Calculated properties

crystal & symmetry & system & theory & remark & result \\
\hline
ordered Ge0.8Sn0.2Te & R-3m & - & rev-vdW-DF2 & - & atomic volume 29.1 Å³/atom \\
HMgPRa & P3m1 & (0001) plane strained biaxially by +1% & r²SCAN & - & low-frequency dielectric constant 14.5 \\
Au5Cr & Cmmm & lattice parameters set to WAu5 values & MACE-MPA-0 (machine-learned potential) & - & lowest zone-center optical phonon frequency (negative if imaginary) 65.97 1/cm \\
CMo2Si2Y & P4/mmm & - & PBEsol & - & product of resistivity and electron mean free path in the ab plane 14.26 10⁻¹⁶ Ω m²; ρλ product along [001] 14.97 10⁻¹⁶ Ω m²; Poisson's ratio νH in the Hill approximation 0.304; vL (polycrystal) 6.923 km/s; transverse elastic wave velocity in the polycrystal 3.675 km/s; Debye temperature from elastic constants 492.9 K \\
ordered In0.4Al0.6P0.8As0.2 & R3m & - & PBE0 & - & calculated minimum vertical band gap 2.484 eV \\
ordered MgS0.2Se0.2Te0.6 & R3m & +1.6% axial strain in the [0001] direction & GW (G0W0@PBEsol) & - & calculated bandgap energy 2.71 eV \\
Ba5Mg & P4/mmm & - & PET-OMat-S (machine-learned potential) & - & E_form -0.01 eV atom⁻¹ \\
ordered Mg0.25Cd0.25Zn0.5Te & R3m & - & r2SCAN+D3(BJ)-ATM & - & direction-averaged hole mass mh (harmonic mean) 0.309 mₑ \\
O8Pb4SiSn2 & I-4m2 & - & MACE-MPA-0+D3(BJ) (machine-learned potential) & - & ω_max(Γ) of the simulation cell 802.0 1/cm \\
In2MgSr3 & P4/mmm & - & PET-OMat-S (machine-learned potential) & - & E_form -0.32 eV atom⁻¹ \\
Ca4In & I4/m & - & PBEsol & - & single-crystal elastic constant C44 19.29 GPa; Poisson's ratio νH in the Hill approximation 0.329; vL (polycrystal) 3.650 km/s; transverse elastic wave velocity in the polycrystal 1.845 km/s; Debye temperature from elastic constants 187.8 K \\
AlCuNbNi & P6_3mc & - & rVV10 & - & E_form -0.27 eV atom⁻¹ \\
AlMgPt2 & I4/mmm & - & r2SCAN+SOC & - & E_form -0.96 eV atom⁻¹ \\
Ti3Mo5 & Im-3m & - & PET-OMat-S (machine-learned potential) & - & Voigt–Reuss–Hill shear modulus 13.12 GPa; Young's modulus E in the Hill approximation 38.46 GPa; single-crystal elastic constant C11 250.8 GPa; single-crystal elastic constant C12 154.0 GPa; single-crystal elastic constant C44 3.13 GPa; Poisson's ratio νH in the Hill approximation 0.466 \\
AgH6MgRh & F-43m & - & r²SCAN & - & me* 0.58 mₑ \\
HfNb3Zn4 & I4/mmm & - & MACE-MPA-0 (machine-learned potential) & without LO-TO splitting & highest optical phonon frequency at Γ 216 1/cm \\
S3SeWZr & P3m1 & - & rVV10 & - & compression modulus 43 GPa \\
ordered Cd0.5Hg0.5Se0.25S0.5Te0.25 & Pm & -1% axial strain in the [010] direction & PBEsol & - & calculated bandgap energy 0.00 eV \\
AsIn4NP2 & R3m & - & v2-sregTM & - & density of states within about 0.2 eV of the Fermi energy 0.072 states/eV per atom \\
Fe2MgSc3 & P4/mmm & - & PBEsol & doubtful: two programs disagree under PBEsol & density of states within about 0.4 eV of the Fermi energy 1.093 states/eV per atom \\
BeCu2 & I4/mmm & - & PET-OMat-S (machine-learned potential) & - & lowest zone-center optical phonon frequency (negative if imaginary) 176.1 1/cm \\
V3W2 & Fmmm & - & GAM & - & density of states within about 0.4 eV of the Fermi energy 1.101 states/eV per atom \\
CLiSc & F-43m & [111] axis strained by +2%, remaining dimensions unchanged & r²SCAN & - & mean nearest-neighbour (NN) spacing 2.307 Å; d_min(Li–first shell) 2.305 Å; largest Li–ligand distance in the first coordination shell 2.358 Å \\
AsIn6N2P3 & P3m1 & - & WC & - & E_form 0.03 eV atom⁻¹ \\